Computed values

When initially bare monoclinic WO3(001), after replacing 5.5 O per nm² by 2 Cl each (1.08 nm² cell) is calculated with HSE06//r2SCAN+rVV10 (remark: a rebuilt layer, which a real surface needn't reach), the energy of the highest occupied electronic state in the slab's upper half, with the vacuum level at zero is -8.31 eV and the E_CBM − E_vac for the slab's top half is -6.28 eV.
We ran HSE06//r2SCAN+rVV10 on initially bare diamond(100), with symmetric dimers (2×1), after adsorbing 7.9 HF per nm² (in-plane supercell area: 1.01 nm2) (remark: r2SCAN+rVV10 missed its lab check on level shifts; r2SCAN+rVV10's magnetism here may be an artefact) and found that its energy of the highest occupied electronic state in the slab's upper half, with the vacuum level at zero is -7.29 eV.
When GaN(0001) (0.75 ML NH2 and 0.25 ML NH3 filling the Ga top sites) + 7.6 HF adsorbed per nm² (in-plane supercell area: 1.05 nm2) is calculated with HSE06//r2SCAN+rVV10 (remark: the polar slab has an unscreened field), the energy of the highest occupied electronic state in the slab's upper half, with the vacuum level at zero is -6.37 eV and the E_CBM − E_vac for the slab's top half is -2.22 eV.
When rearranged a-Si3N4 with F and NH, loaded with 1.7 adsorbed HF per nm² (in-plane supercell area: 1.16 nm2) is calculated with HSE06//r2SCAN+rVV10 (remark: a rebuilt layer, which a real surface needn't reach; one patch of a glass that a learned potential made), the energy of the highest occupied electronic state in the slab's upper half, with the vacuum level at zero is -6.93 eV and the E_CBM − E_vac for the slab's top half is -1.52 eV.